DFT results

RhZnAl2 in I-4m2 by DFT-r2SCAN => Bader volume averaged over Rh sites 24.4 Å3, Bader volume averaged over Zn sites 14.5 Å3, Bader volume averaged over Al sites 8.3 Å3
In(IO3)2(OH)·H2O in P-1 by r²SCAN+rVV10 shifted to the HSE06 gap => refractive index n (λ → ∞) 1.90, electronic contribution to the dielectric constant 3.62, n at 589 nm 1.94, long-wavelength Δn 0.179, birefringence at 589 nm 0.197, Abbe no. 30
Ti3NbO8 in Cmc2_1 by r²SCAN+U => splitting between the top valence band and the next same-spin band 2.95 eV
EuTiO3Cl in C2/m by DFT-HSE06 => theoretical direct band gap 3.12 eV
quaternary Heusler VFeCoAl in F-43m by DFT-r2SCAN => Im ε_inter at ħω = 0.5 eV 15, Im ε_inter at ħω = 0.75 eV 22, Im ε_inter at ħω = 1 eV 23, Im ε_inter at ħω = 1.25 eV 26, Im ε_inter at ħω = 1.5 eV 25, Im ε_inter at ħω = 2 eV 29
La4RuGa in C2/c by DFT-r2SCAN => plasma energy ħω_p 1.83 eV, rms band velocity at the Fermi level 2.47 ×10⁵ m/s, ρλ 39.3 ×10⁻¹⁶ Ω m², lowest Drude plasma frequency 1.66 eV, ω_p,max 2.09 eV, resistivity × MFP along the best axis 30.7 ×10⁻¹⁶ Ω m²
rubidium hexafluorohafnate(IV) in P4_2/mnm by DFT-r2SCAN => hole effective mass in the ab plane 31 m_0
Si(SO4)2 in C2/m by r²SCAN+rVV10 => pressure coefficient of the band gap dE_g/dP -8.1 meV/GPa, theoretical slope of E_g versus the natural logarithm of volume 0.14 eV, theoretical derivative of the smallest direct gap with respect to ln V -0.06 eV, modulus of hydrostatic compression 17.1 GPa
Ba2Ca2Ni3C5 in C2/m by DFT-r2SCAN => second-order elastic constant C46 -2.1 GPa
K2NpO4(O2) in C2/m by DFT-r2SCAN => hole effective mass along the c axis 1.4 m_0, hole effective mass along [010] 24 m_0
K3MoO4 in Pmn2_1 by r²SCAN+U => net magnetization 0.069 T
Mg14FeAlO16 in Pmmm by r²SCAN+U => magnetic moment per atom 0.00 μB/atom
scandium orthoniobate in C2/m by DFT-r2SCAN => average electron effective mass 1.10 m_0
Sc2Cu2Sn in Cmmm by DFT-r2SCAN => reflectivity at 450 nm 44 %, reflectivity at 550 nm 50 %, reflectivity at 633 nm 52 %, reflectivity at 650 nm 52 %
CeS3 in Cmcm by r²SCAN+rVV10 => Bader volume averaged over Ce sites 17.8 Å3, Bader volume averaged over S sites 27.1 Å3
ZnSiP in C2/m by DFT-r2SCAN => principal component of the electric field gradient at the phosphorus site 5.45 ×10²¹ V/m², P-site field-gradient asymmetry parameter 0.11